Simulation summary

Calculations on Ti2AlN MAX phase with GGA-PBE yield a N(E) within ~0.4 eV of EF of 0.441 states/eV per atom. Calculations on Hf_Mo (q = 0) in Hf1 Mo1 N2 (P-6m2) (periodic cell with 36 atoms) with r2SCAN meta-GGA yield a N(E) within ~0.4 eV of EF of 0.431 states/eV per atom. Calculations on V_Ru (q = 0) in Al4 Cu1 Ru1 (I422) (periodic cell with 24 atoms) with GGA-PBE yield a N(E) within ~0.4 eV of EF of 0.437 states/eV per atom. Calculations on Si3 Ti3 V1 W1 (P6_322) with optB88-vdW (remark: doubtful: the average over energy may be far from the value at the Fermi level itself, and can even change the other way) yield a N(E) within ~0.4 eV of EF of 0.711 states/eV per atom. With GGA-PBEsol, we obtain for Ir1 Pd2 Pt1 Si4 (Pm) a N(E) within ~0.4 eV of EF of 0.230 states/eV per atom. With GGA-PBEsol, we obtain for C4 Nb3 Ta1 (C2/m) a N(E) within ~0.4 eV of EF of 0.351 states/eV per atom. With GGA-PBEsol, we obtain for Cd_In in In1 Pd1 (R-3m) (1 in every 16 substituted) (remark: doubtful) a N(E) within ~0.4 eV of EF of 0.358 states/eV per atom. Calculations on C_Hg (q = 0) in C2 Hg1 Ti2 (P4mm) (periodic cell with 40 atoms) with GGA-PBE yield a N(E) within ~0.4 eV of EF of 0.356 states/eV per atom. Calculations on Ga_Sn in S2 Sn1 Te2 Ti1 (P3m1) (1 in every 4 substituted) with PBE+D3(BJ) (remark: doubtful) yield a N(E) within ~0.4 eV of EF of 0.452 states/eV per atom. With GGA-PBEsol, we obtain for Al1 Mg4 Sb1 (R-3m) (remark: doubtful) a N(E) within ~0.4 eV of EF of 0.223 states/eV per atom. Calculations on Pd_Pt in Co1 Cu1 Pt2 (Pmmm) (6.25% Pd doping) with GGA-PBEsol yield a N(E) within ~0.4 eV of EF of 0.950 states/eV per atom, a spin polarization ratio near the Fermi energy of -48.82 %, a net μ_spin per cell of 21.32 μB and a largest on-site spin moment of 2.010 μB. With r2SCAN meta-GGA, we obtain for Ti6NbN7 (R-3m) a N(E) within ~0.4 eV of EF of 0.415 states/eV per atom. Calculations on Cd1 Ni1 Sb4 (P2_1/c) with TPSS yield a N(E) within ~0.4 eV of EF of 0.550 states/eV per atom. With AM05, we obtain for spinel FeNi2S4 a N(E) within ~0.4 eV of EF of 0.540 states/eV per atom. With GGA-PBEsol, we obtain for Hf1 N6 Zr5 (P-6m2) a N(E) within ~0.4 eV of EF of 0.266 states/eV per atom. With GGA-PBEsol, we obtain for Au3Ag (C2/m) a N(E) within ~0.4 eV of EF of 0.286 states/eV per atom. Calculations on a neutral H interstitial in ZrNb3C2N2 (P3m1) (32-atom cell) with AM05 yield a N(E) within ~0.4 eV of EF of 0.360 states/eV per atom. Calculations on Ni4 Tb1 Y1 (F-43m) with revPBE yield a N(E) within ~0.4 eV of EF of 1.474 states/eV per atom, a spin polarization ratio near the Fermi energy of -55.57 % and a largest on-site spin moment of 5.890 μB. With GGA-PBE, we obtain for zirconium nitride (I4/mmm) (-0.75% biaxial strain in the (001) plane) a N(E) within ~0.4 eV of EF of 0.320 states/eV per atom. Calculations on S substituting for N in ZrNbCN (R3m) (14.3% S) with GGA-PBEsol yield a N(E) within ~0.4 eV of EF of 0.340 states/eV per atom. With GGA-PBEsol, we obtain for Ge6 Nb1 Ta2 (C222) a N(E) within ~0.4 eV of EF of 0.347 states/eV per atom. With r2SCAN meta-GGA, we obtain for Ir substituting for Pt (next to 4 Co and 8 Cu) in Co3Pt2Cu3 (P4mm) (25% Ir) a N(E) within ~0.4 eV of EF of 0.648 states/eV per atom, a spin polarization ratio near the Fermi energy of -57.06 %, a net μ_spin per cell of 13.75 μB and a largest on-site spin moment of 2.071 μB. Calculations on Co6 Nb1 Ta1 (P4/mmm) with GGA-PBEsol yield a N(E) within ~0.4 eV of EF of 1.058 states/eV per atom. Calculations on Pd3Ni4 (R-3m) with r2SCAN meta-GGA yield a N(E) within ~0.4 eV of EF of 1.017 states/eV per atom, a spin polarization ratio near the Fermi energy of -54.35 % and a largest on-site spin moment of 1.019 μB.